We ran GGA-PBE on B1 CGe (remark: doubtful: it includes the strain energy of another functional's geometry) and found that its relative energy E_rel (reference: P63/mmc structure) is 407.3 meV per atom. When AuCuSe4V2 (P-6m2, hexagonal) is calculated with PET-OMat-S (machine-learned potential), the lowest optical phonon frequency at Γ (imaginary shown as negative) is 23.52 cm^-1. We ran GGA-PBEsol on hexagonal PbPt and found that its ρ is 15.24 g/cc, its mean distance to the closest neighbouring atom is 2.785 Å, its a-axis length is 4.303 Å, its c lattice constant is 5.467 Å and its average nearest-neighbor distance at the 6-coordinate Pb site is 2.836 Å. As measured, it has a = 4.258, c = 5.467 Å (anti-NiAs type, 298 K). When cubic BaO3Ti (-1.5% biaxial strain in the (001) plane) is calculated with PET-MAD-S 1.6 (machine-learned potential), the E_strain is 6.280 meV per atom and the mean in-plane stress σ∥ (positive = tensile) is -5.406 GPa. We ran GGA-PBEsol on B2 AlRu (Pm-3m) and found that its electronic DOS in a window of about ±0.2 eV centered on the Fermi energy is 0.785 states/eV per atom and its average vF is 5.629 10⁵ m/s. We ran GGA-PBEsol on NaPb (P4/mmm, tetragonal) and found that its electronic DOS in a window of about ±0.2 eV centered on the Fermi energy is 0.461 states/eV per atom and its average vF is 10.46 10⁵ m/s. When Hf3N7Zr4 (C2/m, monoclinic) (+2% biaxial strain in the (001) plane) is calculated with r²SCAN, the longest center-to-vertex distance in the Hf coordination polyhedron is 2.291 Å and the out-of-plane strain ε⊥ for the (001) orientation is -1.415 %. We ran PET-MAD-S 1.6 (machine-learned potential) on Cl12Cs3Pt2Rb (P-4m2, tetragonal) (+2.25% shear strain between [001] and [100]) and found that its E_strain is 0.443 meV per atom and its shear stress σs is 0.203 GPa. We ran r²SCAN on AsNb4P3 (Pmm2, orthorhombic) (-1% biaxial strain in the (001) plane) and found that its electronic DOS in a window of about ±0.2 eV centered on the Fermi energy is 0.135 states/eV per atom, its E_strain is 4.001 meV per atom and its mean in-plane stress σ∥ (positive = tensile) is -3.787 GPa. When defect chalcopyrite Al2HgS4 (at 2 GPa) is calculated with HSE06@PBE, the calculated Eg is 3.4 eV. When As2Be2Ca (P-3m1, trigonal) (+2% uniaxial strain along [0001], other dimensions held) is calculated with PET-OMAD-S+D3(BJ) (machine-learned potential) (remark: without LO-TO splitting), the maximum zone-center phonon frequency (no LO-TO splitting) is 470 cm^-1. We ran MACE-MPA-0 (machine-learned potential) on K3SbTe4 (R3c) (-1.6% uniaxial strain along [11-20]) (remark: doubtful) and found that its atomic volume is 42 Å^3/atom. We ran MACE-MPA-0 (machine-learned potential) on CuAu-ordered AlGaN2 and found that its relative energy E_rel (reference: Pm structure) is 7.26 meV per atom. We ran GGA-PBE on SnGe (C2/m) and found that its atomic volume is 24 Å^3/atom. We ran GGA-PBE on Cl6Cs2TiW (P-3m1, trigonal) and found that its a-axis length is 7.899 Å, its c lattice constant is 5.235 Å, its ρ is 4.170 g/cc and its mean distance to the closest neighbouring atom is 2.723 Å. We ran r²SCAN on C14 Laves phase MgZn2 and found that its a-axis length is 5.148 Å, its c lattice constant is 8.366 Å, its ρ is 5.363 g/cc, its mean distance to the closest neighbouring atom is 2.691 Å and its d_min(Zn–any atom) is 2.525 Å. In experiments on it, a = 5.18, c = 8.52 Å (C14 Laves). In experiments on MgZn2 (η', distorted Ni2In (B8_2) type, P21/m), the density is 4.34 g/cm³ (density from lattice constants, precipitate in Al-Zn-Mg alloy, electron diffraction).